Calculated properties

Task: estimate the BEEF-vdW result for ordered Mo0.75W0.25Rh2 (Cm) (remark: doubtful: it includes the strain energy of another functional's geometry).
Answer: ΔH_mix relative to MoRh2 (Cmcm) and WRh2 (Cmcm) -0.040 meV atom⁻¹